Computed values

[DFT-HSE06] HgLi2SiSe4 in I-42m: calculated band gap = 2.2 eV
[DFT-r2SCAN] Y4Mg5Ca(101) surface in P4/mmm, 11.1 Å film: density of states within about 0.2 eV of the Fermi level = 1.138 states/eV per atom
[DFT-r2SCAN] Pt2GdGe2 in P4/nmm: density of states within about 0.2 eV of the Fermi level = 0.469 states/eV per atom, spin polarisation near the Fermi level = 1.84 %, largest spin moment on one atom = 7.157 μB
[DFT (LDA)] InAl3As2Sb2 in P3m1, (11-20) surface, 10.6 Å film: electron affinity = 4.1 eV
[WC] AlBN2 in P-4m2, neutral Al vacancy, 32-atom cell, from the pure elements (remark: doubtful: it includes the strain energy of another functional's geometry): formation energy = 7.4 eV
[DFT-HSE06] Ru6MgAs4 in P-6m2, platinum dopant on a ruthenium site (4-fold site), 1 in 18: substitution energy = -0.6 eV
[DFT-PBEsol] BaCaCdPAs in Cmc21, (100) surface, 8.7 Å film: electron affinity = 3.0 eV
[DFT-r2SCAN] BiVO3(100) surface in Pnma, 11.2 Å film: ionization potential = 3.9 eV